Calculated properties

Within r2SCAN, Tl₂TiGe₃O₉ [No. 176] is found to have a mean polar LO phonon energy of 42 meV.
silicon ditelluride [No. 14] was studied in r2SCAN+rVV10 and r2SCAN, where its mean polar LO phonon energy equals 32 meV.
Within r2SCAN, wurtzite BAs [P63mc] is found to have a mean polar LO phonon energy of 86 meV.
Within r2SCAN, Ba₃Ca₂Ge₂N₆ [No. 15] is found to have a mean polar LO phonon energy of 44 meV.